DFT results

According to HSE06 hybrid DFT, monoclinic KBr$_{2}$ (010) (C2/m, no. 12) (7.4 Å film) has a theoretical minimum direct band gap of 3.205 eV.